DFT results

crystal, symmetry, case, theory, remark, net spin on the atom (in its Voronoi cell) [electrons]
monoclinic HfO2, P21/c, "C on O's site next to Y on Hf's site, charge 0, spin 1/2, on the O site with 3 Hf at a mean 2.08 Å, about C1 symmetry, nucleus: Hf with 6 O at 2.07 to 2.27 Å and 1 C at 2.23 Å, 2.23 Å from the atom with the most spin", PBEsol on HSE06 geometries, -, 0.019
4H-silicon carbide, P6₃mc, "Ga(Si)-Ti(Si) associate, 4H polytype, charge 0, spin 1/2, on the hexagonal site of Si and the quasi-cubic site of Si, about Cs symmetry, nucleus: C with 3 Si at 1.85 to 1.88 Å and 1 Ga at 2.02 Å, with the most spin, mean of 2 alike", r²SCAN on HSE06 geometries, probably depends on the cell's size, 0.131
diamond cubic silicon, Fd3̄m, "Bi(Si)-Pt(Si) associate, charge 0, spin 1/2, about Cs symmetry, nucleus: Si with 4 Si at 2.35 to 2.36 Å, 5.6 Å from the atom with the most spin", r²SCAN on HSE06 geometries, the ground state is unsure, 0.031
monoclinic ZrO2, P21/c, "Cl on O's site next to Ge on Zr's site, charge 0, spin 1/2, on the O site with 3 Zr at a mean 2.09 Å, about C1 symmetry, nucleus: Ge with 4 O at 1.82 to 2.16 Å and 1 Cl at 2.43 Å, part of the defect and with the most spin", PBEsol on HSE06 geometries, this charge is never the stable one, 0.382
zinc-blende indium phosphide, -, "C(P)-C(P) associate, charge +1, spin 1/2, about Cs symmetry, nucleus: In with 3 P at 2.56 to 2.63 Å and 1 In at 3.08 Å, 4.02 Å from the atom with the most spin", PBEsol on HSE06 geometries, this charge is never the stable one, 0.059
HZO, Pc, "N(O)-W(Hf) associate, polar orthorhombic phase, Hf and Zr in alternate (001) planes, charge -1, spin 1, on the O site with 2 Hf and 2 Zr at a mean 2.19 Å, about C1 symmetry, nucleus: Zr with 6 O at 2.11 to 2.33 Å and 1 N at 2.18 Å, 3.35 Å from the atom with the most spin", PBEsol on HSE06 geometries, -, 0.023
wurtzite gallium nitride, P6₃mc, "B(Ga)-Fe(Ga) associate, charge -1, spin 2, about C1 symmetry, nucleus: Fe with 4 N at 2.04 to 2.08 Å, part of the defect and with the most spin", DD-PBE0 on HSE06 geometries, -, 3.603
zircon (ZrSiO₄), -, "N(O)-N(O) associate, charge -1, spin 1/2, about C1 symmetry, nucleus: Zr with 7 O at 2.13 to 2.30 Å and 1 N at 2.16 Å, 2.16 Å from the atom with the most spin", DD-PBE0 on HSE06 geometries, this charge is never the stable one, 0.001